Compound & Symmetry & Case & Method & Remark & Result & measured \\
\hline
Co & Fm-3m & (111) surface, 10.0 Å film & DFT-r2SCAN & doubtful & calculated Eg 0.00 eV & bulk Co (A1, Fm-3m): band gap = 0 eV (metallic, no gap) \\
intermetallic Mn4Fe8Co3Ni & I4mm, no. 107 & - & DFT-PBEsol & - & E_f 0.05 eV/atom & - \\
WMoN2 (tungsten molybdenum nitride) & P3m1, no. 156 & (11-20) surface plane, 4.4-Å-thick slab & DFT-r2SCAN & - & workfunction 3.59 eV & - \\
PbCl2-type CaF2 & - & (001) surface plane, 10.4-Å-thick slab & DFT (LDA) & - & ionization energy 8.09 eV & CaF2 (Fm-3m): ionisation energy = 11.96 eV (printed as work function, counted from valence band top) \\
SiGe2C5 & I-42m, no. 121 & - & SCAN & - & ΔH_mix relative to Si3Ge (P-4m2) and GeC3 (P-4m2) -277.9 meV per atom & - \\
intermetallic Ni2Cu5 & C2/m, no. 12 & (100) surface plane, 12.3-Å-thick slab & DFT-PBEsol & - & surface formation energy 2.10 J m-2 & - \\
MgZnSe2 (magnesium zinc selenide) & P3m1, no. 156 & (11-20) surface plane, 6.1-Å-thick slab & DFT (LDA) & doubtful: it includes the strain energy of another functional's geometry & surface formation energy 0.51 J m-2 & - \\
Hf3P2SeS2 & Amm2, no. 38 & - & DFT-PBE & - & calculated density 7.696 g/cm3; average nearest-neighbour interatomic distance 2.571 angstrom; lattice parameter a 3.552 angstrom; cell parameter along the b axis 12.54 angstrom; unit-cell edge length c 7.174 angstrom; S–neighbour distance averaged over the 3 closest atoms 2.494 angstrom & - \\
rock-salt ZnSe & - & - & DFT-PBE & doubtful & density of states within about 0.4 eV of the Fermi energy 0.247 states/eV per atom & - \\
Sc2Ge2Te5 & P-3m1 & I substituting for Te (next to 3 Sc), 1 in 20 & rev-vdW-DF2 & doubtful & cell spin magnetic moment 0.160 Bohr magnetons; largest on-site spin moment 0.027 Bohr magnetons & - \\
LaLu3Zr4O14 (lanthanum lutetium zirconium oxide) & R-3m, no. 166 & - & DFT-PBEsol & - & VRH shear modulus G 90.86 GPa; Young's modulus (Voigt–Reuss–Hill average) 232.5 GPa; maximum zone-centre vibrational frequency of the computational cell 770.9 1/cm & - \\
L21 Co2VSi & - & - & RPBE & - & density of states within about 0.2 eV of the Fermi energy 0.802 states/eV per atom; ⟨vF⟩ 2.038 10⁵ m/s; spin polarization ratio near the Fermi energy 72.77 %; largest on-site spin moment 1.075 Bohr magnetons & - \\